Crystal  Theory  Shortest Ru(adsorbate)–Ru(surface) bond length [angstrom]  Minimum adsorbate–surface C–Ru distance [angstrom]  Minimum adsorbate–surface H–Ru distance [angstrom]  d(C–H) in the adsorbate [angstrom]  max. C-C bond length (adsorbate) [angstrom]  Length of the longest Ru-C bond within the adsorbed species [angstrom]
Ru(CH$_{3}$C(CH)C(CH$_{2}$)CH$_{3}$) moiety bound to the (0001) face of elemental ruthenium  rev-vdW-DF2  2.31  2.05  1.91  1.18  1.52  2.23